Simulation summary

With r²SCAN, we obtain for CuC2H4SI (P-1) an ε∞ (r2SCAN) of 3.82.

With r²SCAN, we obtain for RbHfTiN3 (Cmcm) a mass density of 6.83 g/cm3, a decomposition energy (negative if stable) of 16 meV/atom and a cohesive energy Ec of 5.80 eV atom⁻¹.

Calculations on Co2AlO4 (Imma) with r²SCAN+U yield a bulk modulus B0 of 212 GPa.

Calculations on the LaV3O9 (100) surface (C222_1) with r²SCAN yield a r2SCAN molecular adsorption energy of H2 of -0.14 eV.

With r²SCAN, we obtain for R-Nb2O5 (C2/m) a mass density of 4.50 g/cm3, a decomposition energy (negative if stable) of 8 meV/atom and a cohesive energy Ec of 6.75 eV atom⁻¹. Measurements on Nb2O5 (phase not stated) find a density of 4.7 g/cm³ and a cohesive energy of 6.85 eV per atom (atomization enthalpy at 298 K, from measured heats, thermochemical cycle).

With r²SCAN, we obtain for CaBi2Se4 (R-3m) an energy separation to the next band at the valence band maximum of 1.08 eV.

Calculations on the La3Au4 (4-3-11) surface (R-3) with r²SCAN yield a work function of 3.1 eV.

Calculations on LaPO (Cmcm) with r²SCAN yield a total magnetic moment per atom of 0.0 Bohr magnetons per atom.